[DFT-PBEsol] Pt3P2 in P-4m2: resistivity times mean free path, ρλ (along c) = 12.53 10⁻¹⁶ Ω m²
[OFR2] LiMg in P-6m2: resistivity times mean free path, ρλ (along c) = 12.66 10⁻¹⁶ Ω m²
[DFT-PBEsol] SrCu2SiAs in I4mm, on the lattice of SrPd2SiAs: resistivity times mean free path, ρλ (along c) = 19.59 10⁻¹⁶ Ω m²
[DFT (r2SCAN)] ScPd2Cu in I4/mmm: resistivity times mean free path, ρλ (along c) = 9.600 10⁻¹⁶ Ω m²
[DFT-PBEsol] Zn2In3 in P-3m1: resistivity times mean free path, ρλ (along c) = 7.987 10⁻¹⁶ Ω m²
[DFT (r2SCAN)] ZrTa2W3 in P4/mmm, lattice parameters set to ZrTa2Nb3 values: resistivity times mean free path, ρλ (along c) = 16.33 10⁻¹⁶ Ω m²
[DFT-PBEsol] Ag2LaSi2 in P4/mmm: resistivity times mean free path, ρλ (along c) = 9.659 10⁻¹⁶ Ω m²
[DFT-PBEsol] LaAu2Cd2 in I4/mmm: resistivity times mean free path, ρλ (along c) = 13.57 10⁻¹⁶ Ω m²